DFT results

Calculations on a surface Ti atom (bonded to 5 N, and to Al of the adsorbate; 0.2 Å below the adsorbate-free surface's top heavy atom) beside the adsorbed product of the step AlMe2(OiPr) → AlMe(OiPr)* + Me* on bare (100) face of TiN (θ = 0.86 nm⁻²) with r²SCAN on r²SCAN+rVV10 geometries (remark: the program warned about the relaxation's electronic state; the product may have lower forms) yield a Bader charge on Ti in the ground state of 1.70 e and a Bader charge on Ti in the core-hole state, including the charge of the hole of 1.32 e.
With r2SCAN, we obtain for hcp-Ru STGB (10-12)[1-210] with Ge solute (Ru substitutional site, 1.3 Å off the boundary plane, 1 solute/0.69 nm²) (remark: this method missed its lab check) a ΔE_seg (bulk Ru substitutional reference, negative = exothermic segregation) of -0.21 eV.
With r²SCAN+rVV10, we obtain for the reaction Zr-O-H* + SiMe3(NMe2) → Zr-O-SiMe3* + HNMe2 (next cycle's ligand exchange; following O-H* + ZrCl4 → O-ZrCl3* + HCl and then O-ZrCl3* + H2O → O-ZrCl2(OH)* + HCl and then O-ZrCl2(OH)* + H2O → O-ZrCl(OH)2* + HCl and then O-ZrCl(OH)2* + H2O → O-Zr(OH)3* + HCl; the grafted Zr is bonded to one O and one OH of the surface) on α-cristobalite SiO2(101) with 4.9 single silanols per nm² (1.63 nm² cell) an equilibrium length of the product's newly created Si-O bond of 1.66 Å.
With r²SCAN+rVV10, we obtain for a free-standing (110) film of 12 cation layers cut from tetragonal (P42/nmc) Hf0.5Zr0.5O2 (indexed on a 3.6 × 3.6 × 5.2 Å cell, Hf and Zr in alternate planes, bare) (remark: not checked against measurements; it may have no barrier to the lower form; only metastable) a mean interplanar spacing of cation planes 1 and 2 over both film surfaces, indexed from each surface inwards of 2.661 Å, a mean interplanar spacing of cation planes 2 and 3 over both film surfaces, indexed from each surface inwards of 2.648 Å, a mean interplanar spacing of cation planes 3 and 4 over both film surfaces, indexed from each surface inwards of 2.576 Å, a mean interplanar spacing of cation planes 4 and 5 over both film surfaces, indexed from each surface inwards of 2.562 Å, a mean interplanar spacing of cation planes 5 and 6 over both film surfaces, indexed from each surface inwards of 2.533 Å and a mean interplanar spacing of cation planes 6 and 7 over both film surfaces, indexed from each surface inwards of 2.533 Å.
Calculations on Zn on Al's site next to Zn on Al's site in wurtzite AlN (P63mc) (charge -1, spin 1/2, about Cs symmetry) with HSE06 yield a sum of Al atomic spin populations of 0.00 electrons, a sum of N atomic spin populations of 0.93 electrons and a sum of Zn atomic spin populations of 0.07 electrons.
Calculations on a complex of substitutional fluorine on the oxygen site and substitutional barium on the hafnium site (F(O)–Ba(Hf)) in monoclinic HfO2 (3-fold Hf-coordinated O site, mean distance 2.08 Å, total magnetic moment 1 μB for q = +2 and 0 μB for q = +1) with r2SCAN (remark: one charge would lose its carrier to a band; the host itself traps this carrier about as well; this method missed its lab check) yield a double donor level (2+/+) above Ev of -0.10 eV and a double donor level (2+/+) below Ec of 4.68 eV.
Calculations on the etch step (*Ge)2(*GeH)Ge(OCH3) + HCl(g) → (*Ge)2GeCl(OCH3) + *GeH2 (HCl breaking the Ge-Ge dimer bond) on Ge(100)-2×1 with the dangling bond of every dimer atom saturated by one H (A_cell = 1.28 nm²) with transition-state theory on HSE06-D3(BJ)//r²SCAN+rVV10 with a ωB97M-V cluster correction (remark: r2SCAN+rVV10 missed its lab check on barriers) yield a decadic logarithm of the barrier-crossing frequency per vacant site in s⁻¹ from the gas at 1 Torr and 25 °C of -18.7, a decadic logarithm of the barrier-crossing frequency per vacant site in s⁻¹ from the gas at 1 Torr and 250 °C of -9.3 and a decadic logarithm of the barrier-crossing frequency per vacant site in s⁻¹ from the gas at 1 Torr and 600 °C of -4.2.
Calculations on AlCl2I* → AlCl2* + I* on the Al-terminated NiAl(100) surface with optB88-vdW//rev-vdW-DF2 (remark: the same calculation in rev-vdW-DF2 missed its lab check) yield a forward activation barrier from the adsorbed reactant of 0.17 eV and an energy of the activated complex relative to the reactant in the gas phase of -2.80 eV.